DFT results

[r²SCAN] rhombohedral ordered Ba0.5Ca0.5Te (space group R3m), on the lattice of BaSrTe2: min. optical phonon freq. at Γ (imag. as negative) = 64.28 cm-1, direction-averaged optical dielectric constant = 5.460, mean long-wavelength refractive index = 2.337, linear birefringence (e-ray index minus o-ray index) = 0.112
[r²SCAN] orthorhombic LaPdInGa2 (space group F222): unit-cell parameter a = 6.142 Å, b-axis lattice constant = 6.153 Å, lattice parameter c = 11.14 Å, theoretical density = 7.883 g/cm3, mean nearest-neighbor separation = 2.721 Å, average distance d_avg from Pd to the 4 nearest atoms = 2.666 Å